Q: What does PBE0-D3(BJ) give for gaseous AuMe3(py) (py: pyridine)?
A: The min. d(Au-C) (central atom–ligand) is 2.022 angstrom, the max. Au-C bond length (central atom to ligand) is 2.102 angstrom, the Au-N bond distance, center to ligand is 2.153 angstrom, the IAO partial charge of the central Au atom is 0.98 e and the QTAIM atomic charge q(Au) at the central atom is 0.51 e.